Calculated properties

crystal; symmetry; case; functional; remark; result
Ga₅Al₇; C2/m; -; HSE; doubtful: it includes the strain energy of another functional's geometry; enthalpy of formation 0.06 eV atom⁻¹
ZnSiSbAs; I212121; -; PET-OMAD-S (machine-learned potential); -; Debye temperature ΘD from the average sound velocity 302.2 K
Cs₄Ba₂Cl₄IBr₃; Amm2; -; GGA-PBEsol; -; V/N 45.3 Å³/atom
TaMoS₂Te₂; -; W_Ta in a sheet, 1 of 6 replaced; r²SCAN; -; density of states N(E) averaged over approximately EF ± 0.4 eV 0.505 states/eV per atom
VTeSe4; C2/m; -; HSE06+D3(BJ); -; "density of states N(E) averaged over approximately EF ± 0.2 eV 0.182 states/eV per atom; spin polarisation near the Fermi level 79.18 %; largest single-site spin moment (m_max) 1.764 Bohr magnetons"
Sc₆BiO₁₂; R3̄; -; rev-vdW-DF2; -; density of states N(E) averaged over approximately EF ± 0.4 eV 0.576 states/eV per atom
gadolinium hafnate (Gd₂Hf₂O₇); Fd3̄m; -; HSE; -; "calculated maximum gap around the Fermi energy 4.860 eV; calculated E_LUMO − E_HOMO 4.860 eV; largest single-site spin moment (m_max) 6.929 Bohr magnetons"
MgZn₃Hf₄N₈; C2; -; r²SCAN; -; V/N 13.6 Å³/atom
UCoAs2; P4/nmm; -; BEEF-vdW; -; "density of states N(E) averaged over approximately EF ± 0.4 eV 1.381 states/eV per atom; spin polarisation near the Fermi level 55.67 %; largest single-site spin moment (m_max) 1.477 Bohr magnetons"
Nb₁₁W; Immm; Vac_Nb× (site 5 of 5), 36-atom cell, Nb-rich growth conditions; PET-OMat-S (machine-learned potential); -; ΔEf 2.96 eV
LaCu2InO4; P-3m1; -; GGA-PBEsol; -; bulk modulus 113 GPa
TaSSe; R3m; nanosheet, 2-layer slab; r²SCAN+D3(BJ); -; density of states N(E) averaged over approximately EF ± 0.2 eV 0.768 states/eV per atom
La₂Ir₄NiGe₃; P4̄m2; -; BEEF-vdW; -; density of states N(E) averaged over approximately EF ± 0.4 eV 0.659 states/eV per atom
Ga₂AlP₂Sb; Imm2; -; PET-MAD-S 1.6 (machine-learned potential); without LO-TO splitting; highest phonon wavenumber at q = 0 (without LO–TO splitting) 423 cm^-1
BiRu2AlO6; R3; In substituting for Al, 1 in 4; GGA-PBEsol; -; "density of states N(E) averaged over approximately EF ± 0.4 eV 0.570 states/eV per atom; spin polarisation near the Fermi level -35.96 %; cell spin magnetic moment 7.492 Bohr magnetons; largest single-site spin moment (m_max) 0.607 Bohr magnetons"
CdHg4SeS3Te; C222; -; HSE; doubtful: it includes the strain energy of another functional's geometry; energy relative to the composition-weighted average of CdHg₄Se₄Te and CdHg₄S₄Te in their I4̄m2 forms 6.924 meV/atom
Pd₅Ag₇(100) surface; C2/m; 12.9 Å thin film; WC; -; density of states N(E) averaged over approximately EF ± 0.2 eV 0.423 states/eV per atom
Sr₆SeTe₅(010) surface; C2/m; 13.9 Å thin film; MACE-MPA-0 (machine-learned potential); -; surface formation energy 0.57 J m⁻²
PdAl₄Si(110) surface; I4₁/amd; 8.4 Å thin film; DFT-LDA; doubtful: it includes the strain energy of another functional's geometry; surface formation energy 1.30 J m⁻²
Zr₂TiS₆; C2/m; -; HSE06+D3; -; calculated band gap Eg 1.38 eV
BaMgO2; Pnma; (010) surface, 5.2 Å film; HSE; -; EA 1.42 eV
BaCaAg₂Zn₂; P3̄m1; -; DFT-LDA; doubtful: it includes the strain energy of another functional's geometry; enthalpy of formation -0.25 eV atom⁻¹
CaAg₂Si₂; I4/mmm; Ag_Ca×, 25-atom cell, chemical potentials of the pure elements; HSE; doubtful: it includes the strain energy of another functional's geometry; ΔEf 3.40 eV
CSi₂Ge; Pmn2₁; -; BEEF-vdW; -; V/N 15.7 Å³/atom